Within r²SCAN+rVV10, the (131) facet of YRhSi2 (Cmcm) is found to have a vacuum work function of 4.24 eV. Within r²SCAN+rVV10, the (11-20) facet of KTaSe3 (P63/mmc) is found to have a vacuum work function of 5.14 eV. The (0001) facet of Ni5Be4Si2 (P-3m1) (non-spin-polarized) was studied in DFT (r2SCAN), where its vacuum work function equals 4.89 eV. Within DFT (r2SCAN), the (01-14) facet of Li3Ag2F4 (P-3m1) is found to have a vacuum work function of 4.81 eV. Within r²SCAN+rVV10, the (114) facet of SnTe3 (P4/mmm) is found to have a vacuum work function of 4.70 eV. Within DFT (r2SCAN), the (113) facet of ZnPtO2 (P-4m2) is found to have a vacuum work function of 5.08 eV. The (001) facet of Pd3Pb2S2 (Pmmn) was studied in DFT (r2SCAN), where its vacuum work function equals 4.49 eV. Within r²SCAN+D4, the (0001) facet of Ti2CH2 (P-3m1) is found to have a vacuum work function of 4.09 eV. Within DFT (r2SCAN), the (10-11) facet of Sr2Mg2Cu3Zn12 (R-3m) is found to have a vacuum work function of 3.24 eV. The (110) facet of Sc2TcNi (Fm-3m) (non-spin-polarized) was studied in r²SCAN+rVV10, where its vacuum work function equals 4.07 eV. The (2-1-12) facet of Hf6O (P-31c) was studied in DFT (r2SCAN), where its vacuum work function equals 3.98 eV. The (001) surface of Nb7Bi (P4/nmm) was studied in DFT (r2SCAN), where its vacuum work function equals 4.06 eV. Within r²SCAN+rVV10, the (10-1) facet of SrHf3S6 (C2/m) is found to have a vacuum work function of 3.75 eV. The (111) surface of Zr6InSb (Pm-3) was studied in DFT (r2SCAN), where its vacuum work function equals 3.55 eV. Within r²SCAN+rVV10, the (111) facet of PbTe3 (P4/mmm) is found to have a vacuum work function of 4.44 eV. The (111) facet of BaTaO3 (Pm-3m) was studied in r²SCAN+rVV10, where its vacuum work function equals 2.57 eV.